First-principles data

| crystal | space group | system | method | remark | energy of formation [eV] |
|---|---|---|---|---|---|
| Li5NbO5 | C2/c | neutral Li-on-Nb antisite, 44-atom cell, from the pure elements | WC | doubtful: it includes the strain energy of another functional's geometry | 12.49 |
| HfZrC2 | P-3m1 | neutral Zr vacancy (site 1 of 2), 36-atom cell, from the pure elements | GGA-PBEsol | - | 9.75 |
| AuCuSn3 | P-1, #2 | neutral Cu on the Au site, 30-atom cell, from the pure elements | r²SCAN | doubtful: it includes the strain energy of another functional's geometry | 0.44 |
| Co2Ni6SiGe3 | Pm | neutral Si-on-Co antisite (next to 3 Ge, 8 Ni and 2 Si), 24-atom cell, from the pure elements | optB88-vdW | doubtful: it includes the strain energy of another functional's geometry | 1.81 |
| ordered Ga0.5Al0.5Te0.25Se0.75 | P3m1, #156 | neutral Se monovacancy (site 2 of 6), 48-atom cell, from the pure elements | SCAN | doubtful: it includes the strain energy of another functional's geometry | 3.24 |
| Mg4ZrNb3N8 | R-3m, #166 | neutral Mg monovacancy (site 1 of 2), 32-atom cell, from the pure elements | optPBE-vdW | - | 2.87 |
| ordered Cd0.8Zn0.2Se0.2Te0.8 | Cm, #8 | neutral Cd monovacancy (site 3 of 4), 30-atom cell, from the pure elements | GGA-PBEsol | - | 2.42 |
| YSc4 | I4/mmm, #139 | neutral Y on the Sc site (next to 12 Sc), 25-atom cell, Y-rich | r²SCAN | - | 0.17 |
| HfTa2C2 | Immm | neutral Ta vacancy, 35-atom cell, from the pure elements | DFT-LDA | doubtful: it includes the strain energy of another functional's geometry | 5.36 |
| ordered In0.25Al0.75BAs2 | Cm, #8 | neutral As on the B site (site 2 of 4), 48-atom cell, from the pure elements | PET-OMat-S (machine-learned potential) | - | 0.55 |
| Y2Sc3GaN6 | C2/m | neutral Sc vacancy (site 2 of 2), 36-atom cell, from the pure elements | MS0 | doubtful: it includes the strain energy of another functional's geometry | 9.41 |
| RbKAgP | P21/m | neutral Rb-on-Ag antisite, 32-atom cell, from the pure elements | r2SCAN+D4 | - | 1.71 |
| HfTiW14 | Cmmm | neutral Hf-on-W antisite (site 1 of 6), 32-atom cell, from the pure elements | r²SCAN | - | 0.57 |
| Hf2TiSnS8 | P3m1 | neutral Ti-on-Hf antisite (site 1 of 2), 36-atom cell, from the pure elements | TPSS | doubtful: it includes the strain energy of another functional's geometry | 0.87 |
| ordered SnS1.25Te0.75 | Pm, #6 | neutral Sn monovacancy (site 2 of 4), 24-atom cell, from the pure elements | rVV10 | - | 1.70 |
| Sr2CoCuP2 | P-6m2 | neutral P vacancy (next to 3 Cu), 24-atom cell, from the pure elements | PET-OMat-S (machine-learned potential) | - | 3.21 |
| In3Ga4AlAs8 | Amm2 | neutral Al-on-In antisite (site 3 of 3), 32-atom cell, from the pure elements | MACE-MPA-0 (machine-learned potential) | - | -0.40 |
| ordered Hf2.5Ti0.5CN2 | P-3m1, #164 | neutral Hf monovacancy (site 2 of 3), 36-atom cell, from the pure elements | SG4 | doubtful: it includes the strain energy of another functional's geometry | 3.13 |
| V2O5 | Cc, #9 | neutral O monovacancy (site 5 of 5), 28-atom cell, V-rich | r²SCAN | - | -1.68 |
| ordered TiW0.5Mo0.5Te4 | Pmm2, #25 | neutral Te monovacancy (next to 1 Mo and 2 Ti), 24-atom cell, from the pure elements | r2SCAN+rVV10 | - | 1.62 |
| TiRh2Sn | I4/mmm, #139 | neutral Sn on the Ti site, 32-atom cell, from the pure elements | r²SCAN | - | 2.47 |
| Sc3CoCu2 | Cmmm, #65 | neutral Sc monovacancy (8-fold site), 24-atom cell, from the pure elements | HSE | doubtful: it includes the strain energy of another functional's geometry | 2.88 |
| ordered Hg0.5Zn0.5C2N2S2 | P1, #1 | neutral N monovacancy, 28-atom cell, from the pure elements | r2SCAN+D4 | - | 2.76 |
| ordered CdSe0.75Te0.25 | Amm2, #38 | neutral Se interstitial, 32-atom cell, from the pure elements | r2SCAN+D4 | doubtful: it includes the strain energy of another functional's geometry | 1.12 |
| Ba2TiNbO6 | P4/mmm, #123 | neutral O monovacancy (next to 1 Nb and 1 Ti), 30-atom cell, from the pure elements | GGA-PBEsol | - | 6.30 |
| ZnGeN2 | I-42d, #122 | neutral N monovacancy, 32-atom cell, from the pure elements | r²SCAN | doubtful: it includes the strain energy of another functional's geometry | 3.19 |
| Cs2NaMnH6 | P-3m1, #164 | neutral H monovacancy, 30-atom cell, from the pure elements | GAM | doubtful | -0.19 |
| TiCrN | P4/nmm, #129 | neutral Ti on the Cr site, 24-atom cell, from the pure elements | r2SCAN+rVV10 | - | -0.24 |
| YAl6 | P4/nbm, #125 | neutral Y on the Al site (5-fold site), 28-atom cell, Al-rich | GAM | doubtful: it includes the strain energy of another functional's geometry | -2.65 |
| Zr5AgSn3 | P63/mcm, #193 | neutral Ag monovacancy, 36-atom cell, from the pure elements | PET-OMat-S (machine-learned potential) | - | 0.44 |
| Ag2SiTe3 | P21/c, #14 | neutral Ag monovacancy (site 1 of 2), 24-atom cell, from the pure elements | GGA-PBEsol | - | 0.54 |
| BaRhPd2Ga4 | R-3m | neutral Ba interstitial, 32-atom cell, from the pure elements | GGA-PBEsol | - | 3.02 |